formula & space group & system & method & result \\
\hline
indium gallium zinc oxide & R3m & Mg(In), ordered model, charge +1 & HSE & Mg–O distance (6th nearest O atom) 2.20 Å; k_stretch(Mg–O) for the 6th nearest O -0.1 eV/Å² \\
monoclinic hafnia & P2_1/c & Mg(Hf), charge -2 & GGA-PBEsol & Mg–O distance (4th nearest O atom) 2.18 Å; k_stretch(Mg–O) for the 4th nearest O 0.1 eV/Å²; Mg–O distance (5th nearest O atom) 2.24 Å; k_stretch(Mg–O) for the 5th nearest O -0.8 eV/Å²; Mg–O distance (6th nearest O atom) 2.26 Å; k_stretch(Mg–O) for the 6th nearest O -0.7 eV/Å² \\
β-gallium(III) oxide & C2/m & Mg(Ga), octahedral Ga site, charge -1 & GGA-PBEsol & shortest Mg–O interatomic distance 2.00 Å; radial force constant of the shortest Mg–O pair 4.6 eV/Å²; 2nd to 3rd shortest Mg–O interatomic distance 2.03 Å; Mg–O stretching force constant for the 2nd to 3rd nearest O atoms 3.9 eV/Å²; Mg–O distance (4th nearest O atom) 2.08 Å; k_stretch(Mg–O) for the 4th nearest O 2.5 eV/Å² \\
monoclinic ZrO2 & P21/c & Mg on Zr's site, charge -2 & GGA-PBEsol & Mg–O distance (4th nearest O atom) 2.19 Å; k_stretch(Mg–O) for the 4th nearest O -0.1 eV/Å²; Mg–O distance (5th nearest O atom) 2.25 Å; k_stretch(Mg–O) for the 5th nearest O -0.6 eV/Å²; Mg–O distance (6th nearest O atom) 2.25 Å; k_stretch(Mg–O) for the 6th nearest O -0.9 eV/Å² \\
wurtzite BeO & P63mc & Mg on Be's site, charge -2 & r²SCAN & Mg-O bond length (2 nearest O atoms) 1.86 Å; Mg–O stretching force constant for the 2 nearest O neighbors 12.7 eV/Å²; d(Mg–O) for the 3rd nearest O atom 1.89 Å; Mg–O bond-stretching force constant k (3rd closest O atom) 10.0 eV/Å²; Mg–O distance (4th nearest O atom) 1.92 Å; k_stretch(Mg–O) for the 4th nearest O 8.4 eV/Å² \\